According to HSE06 (partly with r²SCAN force constants) + T-matrix and Boltzmann transport, silicon incorporated on the hafnium sublattice in monoclinic hafnium oxide in No. 14 (1 x 10^20 uncharged defects per cm³, silicon relaxed away from the ideal site) (remark: the same calculation in r2SCAN missed its lab check; the host's anharmonic force constants fit less well than usual) has a mean phonon-defect scattering rate τ⁻¹ at 1.5 THz from the mass perturbation VM alone of 0.70 ns⁻¹, a mean phonon-defect scattering rate τ⁻¹ at 2 THz from the mass perturbation VM alone of 2.1 ns⁻¹, a mean phonon-defect scattering rate τ⁻¹ at 3 THz from the mass perturbation VM alone of 12 ns⁻¹, a mean phonon-defect scattering rate τ⁻¹ at 4 THz from the mass perturbation VM alone of 37 ns⁻¹, a mean phonon-defect scattering rate τ⁻¹ at 6 THz from the mass perturbation VM alone of 51 ns⁻¹ and a mean phonon-defect scattering rate τ⁻¹ at 8 THz from the mass perturbation VM alone of 20 ns⁻¹.